First-principles data

| formula | symmetry | functional | computed energy band gap [eV] |
|---|---|---|---|
| monoclinic Ba5Nb2O9(O2) | C2/c | HSE06 | 4.24 |